Calculated properties

formula  symmetry  case  theory  remark  net magnetization [μB per atom]
MnRu4Pb3  I4/mmm  -  vdW-DF-C09  -  0.0
Fe4GaIr2Sn  No. 115  at the lattice parameters of Fe4Ir2GaGe  HSEsol  -  1.5
FeNi4Pt  No. 12  -  r2SCAN  -  1.0
MnPd  No. 123  (001) plane strained biaxially by +3%  EV93  not the ground state  2.2
NaPuCO5  P63/mmc  +1.2% biaxial strain in the (11-20) plane  HSE06  -  0.4
CrO3Si  No. 51  all spins aligned parallel  LDA  doubtful: it relaxed to a cell whose proportions differ from the given one's by over 8%  0.8
Rb2MnBr4  Fmmm  +2% uniaxial strain along [001]  HSE06  -  0.0
zincblende MnTe  -  (111) plane strained biaxially by -0.75%  HSE06  -  2.5
NpP  No. 194  -  PBEsol+SOC  -  1.6
CrN4Ti4  No. 87  -  BEEF-vdW  -  0.1
IrNi5  C2/m  +1.6% uniaxial strain along [001], other dimensions held  r2SCAN  -  0.8
AgCo2Cu4Mg  No. 25  at the lattice parameters of Co2Cu4AgAl  r2SCAN  -  0.4
Co2Ni3Pt2  No. 166  under uniaxial strain of -3.6% in the [1-100] direction  PBEsol  -  0.9
O6RuScSr2  No. 12  -  PBEsol  -  0.3
CoO8ScV3  No. 9  -  r2SCAN  -  0.1
AgCo4  No. 87  (001) plane strained biaxially by +1.5%  PBEsol  -  1.3
FeO6Pb2Zn  No. 146  under uniaxial strain of +1.5% in the [0001] direction  SOGGA  -  0.4
GeMn3Sn2  No. 191  in the ferromagnetic phase  optB88-vdW  -  1.1
GaRuU  No. 189  -  PBEsol  -  0.5
MnCo2Ni8  C2/m  -  PBEsol  -  1.0
CoNi2V2O8  Cmce  -  r2SCAN  -  0.0
BFe3  No. 121  (100) plane strained biaxially by -3.6%  LDA  -  1.0
AgCsS3U  No. 63  -  r2SCAN  -  0.3
CrNbO3  R-3  -  PBEsol  -  0.5
K2NiO4Pb  No. 10  ↑↓↑↓ spin stacking of (001) planes  r2SCAN  -  0.0
PbFCl-type ClGdO  -  -  optB86b-vdW+U+SOC  -  2.3
Ga2Mn2S5  No. 164  ↑↓↑↓ spin stacking of (11-20) planes  HSE06  -  0.0
Co5Pb  No. 65  -  LDA  -  1.0
Fe6MnPt  No. 187  -  rev-vdW-DF2  -  2.5
Cr2Pd3Pt5  Pm  spins alternating (001) planes  r2SCAN+rVV10  -  0.0
AgFe8  No. 139  in the ferromagnetic phase  PBEsol  -  2.2
Fe3GeMg2  No. 166  -  r2SCAN  -  1.1